Crystal	Case	Functional	Remark	log10(k/s⁻¹) from the adsorbed state at 250 °C
a-SiO<sub>2</sub> (4.1 OH/nm²)	reaction O-H* + Mo(NtBu)2(NMe2)2 → O-Mo(NtBu)2(NMe2)* + HNMe2 (Mo(NtBu)2(NMe2)2 = bis(tert-butylimido)bis(dimethylamido)molybdenum) at a full inhibitor layer of butylphosphonic acid (bound by BuPO3H2 + OH* → PC4H10O3* + H2O; 3.4 per nm²), less one molecule per cell,, 1.45 nm² periodic slab, gas held at 10 Pa	transition-state theory on ωB97M-V//r2SCAN+rVV10	not checked against measurements; a lower path may exist; one patch of a glass that a learned potential made; the slab has a lower form; with estimated vibrations	1.4
a-Si<sub>3</sub>N<sub>4</sub> with an areal density of 4.3 per nm² for NH<sub>2</sub> and 4.3 per nm² for NH	reaction Mo(MeCp)(CO)2(NO) → Mo(MeCp)(CO)(NO)* + CO (Mo(MeCp)(CO)2(NO) = dicarbonyl(methylcyclopentadienyl)(nitrosyl)molybdenum) at a full inhibitor layer of acetylacetone (enol) (bound by Hacac + NH2* → C5H7O2* + NH3; 3.4 per nm²), less one molecule per cell,, 1.16 nm² periodic slab, gas held at 10 Pa	transition-state theory on ωB97M-V//r2SCAN+rVV10	not checked against measurements; an unconfirmed saddle; its edge-sharing tetrahedra may be unusually reactive; one patch of a glass that a learned potential made; the slab has a lower form; with estimated vibrations	-8.8
clean tungsten (110) surface	reaction Mo(C6H6)2 → Mo(C6H6)* + C6H6* at a full inhibitor layer of butanethiol (bound by BuSH → C4H9* + S* + ½ H2; 2.7 per nm²), 1.48 nm² periodic slab, gas held at 10 Pa	transition-state theory on optB88-vdW//r2SCAN+rVV10	not checked against measurements; from a constrained structure, not a true saddle; the inhibitors move aside, over an unknown barrier; with estimated vibrations	-6.9
amorphous Al2O3 with 7.2 OH per nm²	reaction O-H* + MoCp2H2 → O-MoH(C5H5)2* + H2 (MoCp2H2 = bis(cyclopentadienyl)dihydridomolybdenum), 1.11 nm² cell, gas at 10 Pa	transition-state theory on rev-vdW-DF2//r2SCAN+rVV10	this method missed its lab check on sticking probabilities; one patch of a glass that a learned potential made; the slab has a lower form; with estimated vibrations	-9.5